clean InN(0001) surface with indium adatoms in a (2×2) arrangement, neutral Sn atom on In's site, 1.30 nm² cell | r2SCAN+rVV10 (remark: its electronic state is in doubt; the polar slab has an unscreened field) | Bader charge of the Sn atom (in the top atomic layer (a threefold site)) 1.15 e
TS4 of Si-O bond breaking in SiF3-OSi(OH)3 (SiO2 cluster model) by H2O in water, 6 further explicit waters, in pure water, associative path; at this point: Si-O breaks | ωB97M-V/SMD//B3LYP-D4 (remark: the vibrations don't confirm a saddle) | Si(central)–O(leaving) Wiberg index 0.12 | partial charge on the central Si from IAO population analysis 2.09 e | charge of the departing O atom in the intrinsic atomic orbital basis -0.91 e